Simulation summary

r2SCAN with HSE06 band edges gives a vacancy on the tellurium sublattice (V_Te) in beta-TeO3 an unpaired-spin count for q = +4 of 2, an unpaired-spin count for q = +3 of 1, an unpaired-spin count for q = +2 of 0.00 and an unpaired-spin count for q = +1 of 1.
r2SCAN+rVV10 with HSE06 band edges predicts that the antimony self-interstitial (Sb_i) in AlGa2Sb3 (I-4m2, tetragonal) has an unpaired-spin count for q = +1 of 0.00, an unpaired-spin count for q = 0 of 1 and an unpaired-spin count for q = -1 of 0.00.
r2SCAN with HSE06 band edges predicts that a nitrogen-for-sulfur substitution (N_S) in SnCu2BaS4 (P3121, trigonal) (6c lattice site at (0.11, 0.77, 0.5) in reduced coordinates) has an unpaired-spin count for q = 0 of 1 and an unpaired-spin count for q = -1 of 0.00.
r2SCAN+rVV10 with HSE06 band edges predicts that a nitrogen-for-selenium substitution (N_Se) in 2H-MoSeS has an unpaired-spin count for q = 0 of 1 and an unpaired-spin count for q = -1 of 0.00.
r2SCAN with HSE06 band edges gives an indium-for-cadmium substitution (In_Cd) in ordered AgCd0.5Zn1.5GaS4 (P1, triclinic) an unpaired-spin count for q = +1 of 0.00, an unpaired-spin count for q = 0 of 1 and an unpaired-spin count for q = -1 of 0.00.
r2SCAN with HSE06 band edges predicts that a vacancy on the oxygen sublattice (V_O) in BiAg3O3 (I41, tetragonal) (Wyckoff 8b, (x, y, z) = (0.04, 0.91, 0.66)) (remark: further charges may be stable) has an unpaired-spin count for q = +2 of 0.00, an unpaired-spin count for q = +1 of 1, an unpaired-spin count for q = 0 of 0.00 and an unpaired-spin count for q = -2 of 0.00.
r2SCAN with HSE06 band edges predicts that a vacancy on the oxygen sublattice (V_O) in Cd3SiO5 (P4/nmm, tetragonal) (2c lattice site at (0.25, 0.25, 0.89) in reduced coordinates) (remark: further charges may be stable) has an unpaired-spin count for q = +2 of 0.00, an unpaired-spin count for q = +1 of 1 and an unpaired-spin count for q = 0 of 0.00.
r2SCAN+rVV10 with HSE06 band edges predicts that a bromine-for-selenium substitution (Br_Se) in K2GeSe3 (P-1, triclinic) (Wyckoff site 2i, x = 0.37, y = 0.81, z = 0.92) has an unpaired-spin count for q = +1 of 0.00, an unpaired-spin count for q = 0 of 1 and an unpaired-spin count for q = -1 of 0.00.
r2SCAN with HSE06 band edges predicts that an aluminum-for-germanium substitution (Al_Ge) in Ge2SiO6 (C2/c, monoclinic) (remark: further charges may be stable) has an unpaired-spin count for q = 0 of 1 and an unpaired-spin count for q = -1 of 0.00.
r2SCAN+rVV10 with HSE06 band edges gives a titanium-for-aluminum substitution (Ti_Al) in AlAgSiSe4 (I-4, tetragonal) an unpaired-spin count for q = +1 of 0.00, an unpaired-spin count for q = 0 of 1 and an unpaired-spin count for q = -1 of 2.
r2SCAN with HSE06 band edges gives a vacancy on the oxygen sublattice (V_O) in NZP-type SrZr4P6O24 (frac. coords [0.0, 0.18, 0.09], Wyckoff symbol 18f) an unpaired-spin count for q = +2 of 0.00, an unpaired-spin count for q = 0 of 0.00 and an unpaired-spin count for q = -1 of 1.
r2SCAN with HSE06 band edges predicts that a europium-for-calcium substitution (Eu_Ca) in CaAl2O7B2 (R-3c, rhombohedral) has an unpaired-spin count for q = +1 of 6 and an unpaired-spin count for q = 0 of 7.